We ran r²SCAN on oxygen-site carbon in α-quartz silica (ground-state configuration in each charge state) (remark: not checked against measurements) and found that its Ω<sub>rel</sub> for q = -2 with E<sub>F</sub> at the valence-band maximum is 5.2 Å³, its relaxation volume in charge state -2 with the Fermi level at the conduction band minimum is -24.6 Å³, its biaxial strain coefficient of the formation energy ((001) plane, tensile strain positive) in charge state -2, Fermi energy at the valence-band maximum is -24 meV/%, its strain derivative of the defect formation energy for uniaxial stress along [100] (tensile strain positive), charge state -2, E<sub>F</sub> at the VBM, minimum over defect orientations is -37 meV/% and its maximum strain derivative of the defect formation energy over orientations, uniaxial tension along [100], charge state -2, Fermi level at the VBM is 18 meV/%. We ran r²SCAN on a niobium antisite on the silicon site in niobium disilicide in P6<sub>2</sub>22 and found that its ΔV<sub>rel</sub>, 162-site supercell is 8.4 Å³ and its Bader charge of the Nb antisite atom is 0.70 e.